{"compound": "BeHgSi2Sb4", "space_group": "No. 82", "method": "r²SCAN", "crystallographic density D_x [g/cc]": 5.73, "E_compound − E_competing phases [meV/atom]": 96, "cohesive energy per atom [eV/atom]": 2.88}
{"compound": "BaTiTeO6", "space_group": "No. 149", "method": "r²SCAN", "crystallographic density D_x [g/cc]": 4.98, "E_compound − E_competing phases [meV/atom]": -45, "cohesive energy per atom [eV/atom]": 5.35}
{"compound": "calcium iodide", "space_group": "No. 164", "method": "rev-vdW-DF2", "crystallographic density D_x [g/cc]": 4.08, "E_compound − E_competing phases [meV/atom]": -652, "measured": "density = 3.96 g/cm³ (hexagonal)"}
{"compound": "Y2TiO5", "space_group": "No. 62", "method": "r²SCAN", "crystallographic density D_x [g/cc]": 5.74, "E_compound − E_competing phases [meV/atom]": 100, "cohesive energy per atom [eV/atom]": 7.03}
{"compound": "Li5NCl2", "space_group": "No. 166", "method": "optB86b-vdW", "crystallographic density D_x [g/cc]": 1.84, "E_compound − E_competing phases [meV/atom]": 0}
{"compound": "NaSn3Se4", "space_group": "I4/mmm", "method": "r2SCAN+rVV10", "crystallographic density D_x [g/cc]": 5.70, "E_compound − E_competing phases [meV/atom]": 19, "cohesive energy per atom [eV/atom]": 3.43, "electronic DOS g(E_F) [per eV per atom]": 0.35}
{"compound": "MgIn2N2", "space_group": "R-3m", "method": "rev-vdW-DF2", "crystallographic density D_x [g/cc]": 6.37, "E_compound − E_competing phases [meV/atom]": 30}
{"compound": "Ca2RhZn6", "space_group": "R-3m", "method": "r²SCAN", "crystallographic density D_x [g/cc]": 6.01, "E_compound − E_competing phases [meV/atom]": 30, "cohesive energy per atom [eV/atom]": 2.39, "electronic DOS g(E_F) [per eV per atom]": 0.44}